Computed values

formula & symmetry & functional & phonon energy ħω below which 50% of the resistivity ρ(77 K) arises [meV] \\
\hline
B19 MoIr & - & PBEsol + SOC & 20 \\
ZrB12 & Fm-3m & DFT (r2SCAN) & 11 \\
Ca$_{3}$Pd$_{7}$Zn$_{2}$ & R$\bar{3}$m & DFT (r2SCAN) & 10 \\
MgIn & P4/mmm & DFT (r2SCAN) & 9.2 \\
LuGa3 & Pm-3m & DFT (r2SCAN) & 12 \\
CoGe2 & Cmce & DFT (r2SCAN) & 17 \\
PrRhGe3 & I4mm & DFT (r2SCAN) & 12 \\
Hf$_{2}$Au & I4/mmm & PBEsol + SOC & 5.6 \\
Y4Co3Ga16 & P4/mmm & DFT (r2SCAN) & 14 \\
TbPdGa & Pnma & DFT (r2SCAN) & 8.9 \\
Hf$_{6}$NiGa$_{2}$ & P$\bar{6}$2m & PBEsol + SOC & 7.1 \\
HfTi7N8 & Fm-3m & PBEsol + SOC & 24 \\
CaNiRuB$_{2}$ & I$\bar{4}$m2 & DFT (r2SCAN) & 18 \\
PdAl$_{2}$ & Fm$\bar{3}$m & DFT (r2SCAN) & 12 \\
ScNi$_{2}$Ga & Fm$\bar{3}$m & DFT (r2SCAN) & 9.9 \\
La$_{5}$Sb$_{3}$Br & P6$_{3}$/mcm & DFT (r2SCAN) & 11 \\